Calculated properties

| compound | symmetry | theory | result |
|---|---|---|---|
| C8H5LiO4 | P21/c | r2SCAN+rVV10 | elastic constant (C11) 38.1 GPa; elastic constant (C12) 22.0 GPa; elastic constant (C13) 18.4 GPa; elastic constant (C22) 97.4 GPa; elastic constant (C23) 13.8 GPa; elastic constant (C33) 23.1 GPa |
| Sn2VF8 | C2/m | r2SCAN+U+rVV10 | hole mass within layers 3.6 m_e; hole density of states mass 2.9 m_e; effective density of valence states at 300 K 1.2e+20 per cm³; distance to the next valence band of its spin 0.52 eV; distance to the valence top of the other spin 0.32 eV |
| Ca6OSi2 | P21/c | r2SCAN shifted to the HSE06 gap | refractive index at 589 nm (along b) 3.67; refractive index at 589 nm (at 53° from a) 3.78; refractive index at 589 nm (at 18° from c) 3.77 |
| O2Pu2Tl | I4/mmm | DFT-r2SCAN | largest spin moment within a sphere 4.27 μB |
| Hf4Rh3Ru | I4/mmm | DFT-r2SCAN | elastic constant (C11) 262 GPa; elastic constant (C12) 144 GPa; elastic constant (C13) 168 GPa; elastic constant (C33) 240 GPa; elastic constant (C44) 63.1 GPa; elastic constant (C66) 42.0 GPa |
| AuCl3H2Rb6 | C2/m | r2SCAN+rVV10 shifted to the HSE06 gap | refractive index at long wavelengths 1.67; electronic permittivity 2.78; refractive index at 589 nm 1.72; birefringence at long wavelengths 0.014; birefringence at 589 nm 0.023; Abbe number 19 |
| Ba2Pd4Sn3Sb | P-4m2 | DFT-r2SCAN | plasma frequency 3.80 eV; rms Fermi velocity 5.10 ×10⁵ m/s; resistivity times mean free path 19.2 ×10⁻¹⁶ Ω m²; lowest plasma frequency 2.31 eV; highest plasma frequency 4.35 eV; resistivity times mean free path along best axis 14.4 ×10⁻¹⁶ Ω m² |
| C10H12N2O | P-1 | r2SCAN+rVV10 | hole mass (at 18° from the normal to the bc plane) 5.9 m_e; hole mass (at 24° from the normal to the ac plane) 16 m_e; hole mass (at 16° from c) 25 m_e |